DFT results

Calculations on AlB2-type B2Mg with DFT (PBEsol) yield a Debye temperature from elastic constants of 1052 K. In experiments on it, the Debye temperature is 900 K (calorimetric, specific heat).
With DFT (PBEsol), we obtain for VNi2Ag in P4/mmm a Debye temperature from elastic constants of 370.1 K.
With DFT (PBEsol), we obtain for BaRaSe2 in Pmmm (superlattice with a 3 + 3 repeat) a Debye temperature from elastic constants of 190.0 K.
With hybrid DFT (HSE06), we obtain for C2HfTa2 in Immm a Debye temperature from elastic constants of 463.7 K.
Calculations on Ba2HgO2Cl2 in C2/m with DFT (PBEsol) yield a Debye temperature from elastic constants of 183.2 K.
Calculations on CoNiCd2 in P4/mmm with hybrid DFT (HSE06) yield a Debye temperature from elastic constants of 334.4 K.
With DFT (PBEsol), we obtain for Au3FrS2 in P-3m1 a Debye temperature from elastic constants of 87.08 K.
Calculations on CP4Sn2 in Aea2 with DFT (PBEsol) yield a Debye temperature from elastic constants of 178.1 K.
With DFT (PBEsol), we obtain for Ag2Al2STe3 in C2 a Debye temperature from elastic constants of 206.8 K.
With DFT (PBEsol), we obtain for HfIr2 in Cmmm a Debye temperature from elastic constants of 344.0 K.
With rVV10, we obtain for vacancy-ordered double perovskite Cs2ZrBr6 in Fm-3m a Debye temperature from elastic constants of 136.8 K.
With SevenNet-l3i5 (machine-learned potential), we obtain for ordered Ba0.75Ca0.25S in Cmmm a Debye temperature from elastic constants of 250.3 K.
With DFT (r2SCAN), we obtain for AlB in R-3m a Debye temperature from elastic constants of 858.9 K.
Calculations on CdSe4SnZn in I-4 with DFT (PBEsol) yield a Debye temperature from elastic constants of 203.1 K.
Calculations on NbNiGe in P-62m with PET-OMat-S (machine-learned potential) yield a Debye temperature from elastic constants of 369.3 K.
Calculations on Au3Cs3F3KRb2 in Cm with DFT (PBEsol) yield a Debye temperature from elastic constants of 101.9 K.
Calculations on BeLi2SiTe4 in I-4 with HISS yield a Debye temperature from elastic constants of 223.1 K.
With SevenNet-l3i5 (machine-learned potential), we obtain for Cs2O5S2 in P1 a Debye temperature from elastic constants of 137.4 K.
With DFT (PBEsol), we obtain for MgPb3Se3Te in R3m a Debye temperature from elastic constants of 133.2 K.
Calculations on Cd2MgO4Zn in Pmm2 with DFT (PBEsol) yield a Debye temperature from elastic constants of 303.7 K.
With DFT (PBEsol), we obtain for Al2RuTi in P-6m2 a Debye temperature from elastic constants of 524.6 K.
Calculations on MoNi2 in P6/mmm with DFT (r2SCAN) yield a Debye temperature from elastic constants of 462.4 K.
With PET-OMAD-S (machine-learned potential), we obtain for K2Mg2PSb in P4mm (superlattice with a 1 + 1 repeat) a Debye temperature from elastic constants of 268.0 K.
Calculations on PbSnTe4Zn2 in C2/m with DFT (PBEsol) yield a Debye temperature from elastic constants of 177.0 K.
With MACE-MPA-0 (machine-learned potential), we obtain for Cd2MgS4Zn in Pm a Debye temperature from elastic constants of 257.5 K.
With GFN1-xTB (tight binding), we obtain for AlGa3NP3 in Pmm2 a Debye temperature from elastic constants of 402.5 K.
With DFT (LDA), we obtain for ordered Ca0.25Sr0.75S in P4/mmm a Debye temperature from elastic constants of 369.1 K.
Calculations on Ga2GeSe in I-42d with HISS yield a Debye temperature from elastic constants of 321.3 K.
Calculations on CaN2Ta in R-3m with DFT (PBEsol) yield a Debye temperature from elastic constants of 611.7 K.
With hybrid DFT (HSE06), we obtain for AlF6Rh in R-3 a Debye temperature from elastic constants of 484.6 K.
Calculations on C2Ge3Ta2Zr3 in Fmmm with PET-MAD-S 1.6 (machine-learned potential) yield a Debye temperature from elastic constants of 329.1 K.
With DFT (PBEsol), we obtain for AuCs3Rb2Sb2 in R-3m a Debye temperature from elastic constants of 113.5 K.